| Compound | Symmetry | Case | Theory | Remark | Result |
|---|---|---|---|---|---|
| wurtzite AlN | No. 186 | defect pair of the N self-interstitial and Al-site Ge, charge -1, spin 1/2, about Cs symmetry, nucleus: N with 3 Al at 1.87 to 1.89 Å and 1 Ge at 1.96 Å, 1.96 Å from the atom with the most spin, mean of 2 alike | DFT-HSE06 | this charge is never the stable one | isotropic ¹⁴N hyperfine coupling a 51.2 MHz; axial ¹⁴N hyperfine coupling b (A∥ = a + 2b) 5.99 MHz; quadrupole coupling eQVzz/h of ¹⁴N 1.37 MHz; field-gradient asymmetry η 0.31; net spin on the atom (in its Voronoi cell) 0.127 electrons; net s spin on the atom (in its PAW sphere) 0.017 electrons |
| wurtzite GaN | - | defect pair of N-site S and Ga-site Mn, charge 0, spin 5/2, about Cs symmetry, nucleus: N with 3 Ga at 1.91 Å and 1 Mn at 2.03 Å, 2.03 Å from the atom with the most spin | DD-PBE0 on HSE06 geometries | - | isotropic ¹⁴N hyperfine coupling a 0.53 MHz; axial ¹⁴N hyperfine coupling b (A∥ = a + 2b) 0.24 MHz; quadrupole coupling eQVzz/h of ¹⁴N -1.67 MHz; net spin on the atom (in its Voronoi cell) 0.076 electrons |
| BN | No. 216 | defect pair of the H interstitial and the B vacancy, charge -1, spin 1/2, about Cs symmetry, nucleus: N with 4 B at 1.56 to 1.58 Å, 2.43 Å from the atom with the most spin | r2SCAN on HSE06 geometries | in a test radical the isotropic part was over 25% off the all-electron value | isotropic ¹⁴N hyperfine coupling a 7.67 MHz; axial ¹⁴N hyperfine coupling b (A∥ = a + 2b) 2.60 MHz |
| beta-Si3N4 | - | defect pair of the O interstitial and Si-site Mg, charge -1, spin 1/2, about Cs symmetry, nucleus: N with 1 O at 1.34 Å, 2 Si at 1.79 Å and 1 Mg at 2.22 Å, 1.34 Å from the atom with the most spin | DD-PBE0 on HSE06 geometries | - | isotropic ¹⁴N hyperfine coupling a 14.6 MHz; axial ¹⁴N hyperfine coupling b (A∥ = a + 2b) 14.9 MHz; quadrupole coupling eQVzz/h of ¹⁴N 4.29 MHz; net spin on the atom (in its Voronoi cell) 0.271 electrons |